{"compound": "Au5Cu", "space_group": "P-62m, no. 189", "method": "DFT-LDA", "enthalpy of formation [eV per atom]": 0.0}
{"compound": "NbCd2", "space_group": "P6/mmm", "method": "r2SCAN+rVV10", "enthalpy of formation [eV per atom]": 0.3}
{"compound": "CsClF2", "space_group": "Pnnm, no. 58", "method": "DFT (PBEsol)", "enthalpy of formation [eV per atom]": -1.8}
{"compound": "ScTiW4", "space_group": "F-43m, no. 216", "method": "PET-OMAD-S (machine-learned potential)", "enthalpy of formation [eV per atom]": 0.0}
{"compound": "Zn5S4Te", "space_group": "R3m", "method": "PET-MAD-S 1.6 (machine-learned potential)", "enthalpy of formation [eV per atom]": -0.9}
{"compound": "CsKNa2S2", "space_group": "P4mm, no. 99", "method": "PBEsol+D3(BJ)", "remark": "doubtful: it includes the strain energy of another functional's geometry", "enthalpy of formation [eV per atom]": -1.2}
{"compound": "MgHg4Te5", "space_group": "I-4m2, no. 119", "method": "r2SCAN+D3(BJ)", "enthalpy of formation [eV per atom]": -0.3}
{"compound": "OsSi2 (osmium disilicide)", "space_group": "P4/mmm, no. 123", "method": "RPA@PBEsol", "remark": "doubtful: it includes the strain energy of another functional's geometry", "enthalpy of formation [eV per atom]": -0.2, "observed": "OsSi2 (Cmce): formation enthalpy -114.7 kJ/mol"}
{"compound": "ZnInAlTe4", "space_group": "I-4", "method": "HSE06 hybrid DFT", "enthalpy of formation [eV per atom]": -0.6}
{"compound": "WIr2Ni", "space_group": "I4/mmm, no. 139", "method": "vdW-DF2", "enthalpy of formation [eV per atom]": -0.2}
{"compound": "CsKPb2O3", "space_group": "C2, no. 5", "method": "MACE-MPA-0+D3(BJ) (machine-learned potential)", "enthalpy of formation [eV per atom]": -1.4}
{"compound": "TiW2N3", "space_group": "P63mc, no. 186", "method": "HSE06 hybrid DFT", "remark": "doubtful: it includes the strain energy of another functional's geometry", "enthalpy of formation [eV per atom]": -0.5}
{"compound": "MgZrGa6", "space_group": "P4/mmm", "method": "AM05", "remark": "doubtful: it includes the strain energy of another functional's geometry", "enthalpy of formation [eV per atom]": -0.3}
{"compound": "SeAs2O6F2", "space_group": "P-3, no. 147", "method": "r2SCAN+D3(BJ)", "enthalpy of formation [eV per atom]": -1.2}
{"compound": "LaSn2", "space_group": "Fd-3m", "method": "r2SCAN+SOC", "enthalpy of formation [eV per atom]": -0.5}
{"compound": "Hf3AuCu2", "space_group": "P4/mmm, no. 123", "method": "TM", "enthalpy of formation [eV per atom]": -0.2}